formula	symmetry	system	functional	remark	result
CaCuSb	P63/mmc	(11-20) surface, 6.6 Å film	HSE06	-	theoretical direct gap Eg,dir 1.160 eV
Ti₂MnFe	Fm-3m	-	r2SCAN	doubtful	a 5.920 Å
K₂Zn₃O₄	C2/c	N replacing O (site 1 of 2), substitution level 1/16	PBEsol	-	substitution energy 4.49 eV
GaAl₅As₅Sb	P3m1	P replacing Sb, substitution level 1/4	PET-MAD-S 1.6 (machine-learned potential)	-	substitution energy -1.05 eV
Cs4KH5	-	(11-20) film, about 9 Å thick (on the ordered crystal's own axes), with Tl for the outermost Cs	r2SCAN	-	CBM depth below vacuum 1.98 eV
C15 TaCo₂	-	La replacing Ta, substitution level 1/8	r2SCAN	-	a 6.833 Å; mean dopant–neighbour distance over the 16 closest atoms 2.954 Å; per-atom volume change ΔV/V0 3.543 %
MnNi₂	I4₁/amd	-	r2SCAN+rVV10	-	enthalpy of formation -0.21 eV per atom
Y4PoTe3	Pm-3m	-	PBEsol	-	mean atomic volume 28.7 Å^3/atom
MgSc₂Sn₂(100)	P4/mbm	7.4 Å thick film	PBEsol	-	theoretical VBM–CBM gap 0.00 eV
Ti₂C	-	(100) slab, approximately 10 Å thick, with Zr on the outermost Ti sites	PBEsol	-	net spin moment 0.07 μB per atom
Hf₂PdAg₃	P4mm	-	r2SCAN	-	mean density of states in a window of roughly ±0.4 eV centred on EF 0.386 states/eV per atom
RhPd₃	Pm-3m	neutral C in an interstitial position, cell size N_atoms = 32	HSE12s	-	mean density of states in a window of roughly ±0.4 eV centred on EF 0.973 states/eV per atom
ordered Mg₀.₂₅Hg₀.₇₅Te	Pmn2₁	neutral vacant Te site (site 1 of 3), 32 atoms per supercell, pure elements as reference	HSE06	-	E_form 1.74 eV
Rh2Cu5	C2/c	(100) surface, 11.4 Å film	r2SCAN	-	average nearest-neighbor distance ⟨dNN⟩ 2.511 Å; film thickness t from the outermost nuclear positions 10.34 Å; minimum nearest-neighbour distance 2.473 Å
Cu₈P(100)	I4/mmm	15.1 Å thick film	PBEsol	-	vacuum work function 4.36 eV
Y₃Ir₂RhZn₃	P-62m	-	HSE06	doubtful: it includes the strain energy of another functional's geometry	enthalpy of formation -0.80 eV per atom
ordered AlP₀.₄Sb₀.₆	Imm2	-	HSE06	-	theoretical largest Eg near the Fermi energy 1.042 eV; theoretical E_gap (HOMO-LUMO) 1.042 eV
Zr₃CrAl₂C₂	P3m1	Fe replacing Cr, substitution level 1/4	HSE03	-	mean density of states in a window of roughly ±0.4 eV centred on EF 0.317 states/eV per atom; electron spin polarization in an energy window around EF 6.79 %; total spin moment per cell 10.05 Bohr magnetons; max. atomic spin moment ms 3.301 Bohr magnetons
FrK₂NbO₄(100)	I-42m	9.7 Å thick film	PBEsol	-	theoretical VBM–CBM gap 2.95 eV
Mo4Se5Te3	Pm	I substituting for Te (site 2 of 3), 1 in 6	HSE06+D3(BJ)	-	theoretical largest Eg near the Fermi energy 0.963 eV; theoretical E_gap (HOMO-LUMO) 0.000 eV
Ba₂GeO₄(001)	I4/mmm	19.4 Å thick film	r2SCAN	-	ionization potential (IP) 3.08 eV
SiP	R3m	sheet, 1 layer	HSE12	-	effective mass of electrons 0.24 m_e
NbSn₃S₈	-	Zr replacing Nb in a sheet, substitution level 1/4	rev-vdW-DF2	doubtful: it includes the strain energy of another functional's geometry	substitution energy -1.80 eV
NbRu₅NiAl₅	I-4m2	neutral N in an interstitial position, cell size N_atoms = 24	r2SCAN	-	maximum displacement of a host atom from its unrelaxed position 0.336 Å